Within DFT (r2SCAN), a Ga atom (bonded to 4 O; 3.25 Å from the defect) at interstitial H (charge +1; as a hydroxyl; nearest metals Zn at 2.4 Å, Zn at 2.5 Å, Zn at 2.6 Å, In at 2.7 Å and Zn at 2.9 Å) in amorphous InGaZnO4 (remark: not checked against measurements; a learned potential made the glass; includes a lasting rearrangement of the glass; without the cell's charged background, about 0.2 eV higher per unit of positive charge; with the core hole its sign may differ) is found to have an initial-state Ga 1s binding-energy shift (relative to its element's mean in the defect-free film) of -0.08 eV and an initial-state Ga 1s binding-energy shift (relative to the same atom without the defect) of 0.15 eV.